DFT results

rhombohedral AsI<sub>3</sub> [R-3] by PBE+D3(BJ) → formation enthalpy -0.5 eV/atom [measured: formation enthalpy -58.2 kJ/mol, or -0.151 eV/atom (D0_5, trigonal, 298 K)]
3R-AgInO<sub>2</sub> by MACE-MPA-0 (machine-learned potential) → elastic stiffness c44 16.68 GPa, Poisson's ratio (Voigt–Reuss–Hill average) 0.348
tetragonal NaCuSe [P4/nmm], (100) surface, thickness t = 4.0 Å by GGA-PBEsol → electron affinity (EA) 2.7 eV
ε-MoO<sub>3</sub> by rev-vdW-DF2 (remark: doubtful) → harmonic mean of the directional hole effective masses 1.727 m₀